GFN1-xTB (tight binding) gives CuAu-ordered InGaP$_2$ (+2.4% (001) biaxial strain, out-of-plane dimension fixed) an E$_{strain}$ of 12.84 meV per atom and a half-trace of the in-plane stress tensor (compression negative) of 3.378 GPa.

MEAM (force field) predicts that Pt$_7$Cu (space group Fm$\bar{3}$m) (uniaxial strain ε = -1% along [111]) has an E$_{strain}$ of 0.976 meV per atom and an axial stress under uniaxial loading (tensile positive) of -2.133 GPa.

r2SCAN meta-GGA gives SrCu$_2$GeS$_4$ (space group P3$_2$21) (uniaxial strain ε = +4.5% along [11$\bar{2}$0]) an E$_{strain}$ of 10.16 meV per atom and an axial stress under uniaxial loading (tensile positive) of 3.553 GPa.

r2SCAN meta-GGA predicts that Hf$_3$PbO (space group Cmcm) (-1% equibiaxial strain in (010)) (remark: doubtful) has an E$_{strain}$ of 2.238 meV per atom.

DFT (PBEsol) predicts that NbMoCr$_3$C$_2$ (space group Cm) (uniaxial strain ε = -1% along [001]) has an E$_{strain}$ of 0.563 meV per atom and an axial stress under uniaxial loading (tensile positive) of -1.637 GPa.

MACE-MPA-0 (machine-learned potential) predicts that CaPd$_4$O$_8$ (space group R$\bar{3}$m) (-3% equibiaxial strain in (0001)) has an E$_{strain}$ of 19.17 meV per atom and a half-trace of the in-plane stress tensor (compression negative) of -6.755 GPa.

SevenNet-l3i5 (machine-learned potential) gives Ta$_{12}$RhAuSb$_2$ (space group Pmm2) (-0.8% equibiaxial strain in (001)) an E$_{strain}$ of 2.481 meV per atom and a half-trace of the in-plane stress tensor (compression negative) of -2.719 GPa.

PET-MAD-S 1.6 (machine-learned potential) predicts that a 2D sheet of GeBiSbTe4 (under an in-plane biaxial strain of +1.2%) has an E$_{strain}$ of 1.639 meV per atom and a mean in-plane stress (σ$_{xx}$ + σ$_{yy}$)/2 (negative in compression) of 0.953 N/m.

GFN1-xTB (tight binding) gives SnGe$_5$ (space group P2$_1$/m) (+1.5% (001) biaxial strain, out-of-plane dimension fixed) an E$_{strain}$ of 5.302 meV per atom and a half-trace of the in-plane stress tensor (compression negative) of 2.150 GPa.

r²SCAN+rVV10 gives CsCl-type FeSi (+0.5% equibiaxial strain in (111)) an E$_{strain}$ of 0.652 meV per atom and a half-trace of the in-plane stress tensor (compression negative) of 2.069 GPa.

rev-vdW-DF2 gives beta-As$_2$Te$_3$ (space group R$\bar{3}$m) (+2.25% equibiaxial strain in (0001)) an E$_{strain}$ of 6.551 meV per atom and a half-trace of the in-plane stress tensor (compression negative) of 1.627 GPa.

r2SCAN meta-GGA predicts that Ba$_3$BiAs$_4$ (space group Immm) (uniaxial strain ε = +1.5% along [001]) has an E$_{strain}$ of 1.015 meV per atom and an axial stress under uniaxial loading (tensile positive) of 0.698 GPa.

GFN1-xTB (tight binding) gives SiGe (space group P-4m2) (+1% biaxial strain in the (100) plane) an E$_{strain}$ of 2.103 meV per atom and a half-trace of the in-plane stress tensor (compression negative) of 1.437 GPa.

r²SCAN+D4 gives 87R-SiC (space group R3m) (+2.4% biaxial strain in the (0001) plane, other dimensions held) an E$_{strain}$ of 22.31 meV per atom and a half-trace of the in-plane stress tensor (compression negative) of 13.76 GPa.

DFT (PBEsol) gives Ga$_2$AlB$_2$As$_5$ (space group Cm) (-0.5% equibiaxial strain in (010)) an E$_{strain}$ of 0.709 meV per atom and a half-trace of the in-plane stress tensor (compression negative) of -1.109 GPa.

DFT (PBEsol) predicts that SrCaMg$_4$O$_6$ (space group C2/m) (+0.5% equibiaxial strain in (001)) has an E$_{strain}$ of 0.420 meV per atom and a half-trace of the in-plane stress tensor (compression negative) of 1.358 GPa.

Stillinger-Weber (force field) gives wurtzite ZnS (shear strain of +2.4% between the [1$\bar{1}$00] and [11$\bar{2}$0] directions) an E$_{strain}$ of 0.812 meV per atom and a σ$_{shear}$ of 0.564 GPa.

DFT (PBEsol) gives Zr$_5$TaGe$_4$ (space group P4/m) (+1% equibiaxial strain in (001)) an E$_{strain}$ of 2.518 meV per atom and a half-trace of the in-plane stress tensor (compression negative) of 2.350 GPa.

PET-OMat-S (machine-learned potential) predicts that guanajuatite (Bi$_2$Se$_3$) (uniaxial strain ε = -0.75% along [010]) has an E$_{strain}$ of 0.236 meV per atom and an axial stress under uniaxial loading (tensile positive) of -0.351 GPa.

DFT (PBEsol) predicts that InMn$_2$Rh$_3$ (space group P4/mmm) (uniaxial strain ε = +1.6% along [001]) has an E$_{strain}$ of 1.803 meV per atom and an axial stress under uniaxial loading (tensile positive) of 2.290 GPa.

GFN1-xTB (tight binding) predicts that Ti$_4$GaC$_3$ MAX phase (+2% equibiaxial strain in (0001)) has an E$_{strain}$ of 9.359 meV per atom and a half-trace of the in-plane stress tensor (compression negative) of 5.881 GPa.

PET-MAD-S 1.6 (machine-learned potential) predicts that TiRh$_4$Zn$_2$Ge (space group P4/mmm) (-1% equibiaxial strain in (001)) has an E$_{strain}$ of 1.725 meV per atom and a half-trace of the in-plane stress tensor (compression negative) of -1.936 GPa.

PET-OMat-S (machine-learned potential) predicts that V2CrSi6 (space group C222) (+2% biaxial strain in the (100) plane) has an E$_{strain}$ of 12.54 meV per atom and a half-trace of the in-plane stress tensor (compression negative) of 7.796 GPa.

DFT (PBEsol) predicts that ZrSnS$_4$ (space group P$\bar{4}$m2) (uniaxial strain ε = -3% along [001]) has an E$_{strain}$ of 3.067 meV per atom and an axial stress under uniaxial loading (tensile positive) of -1.360 GPa.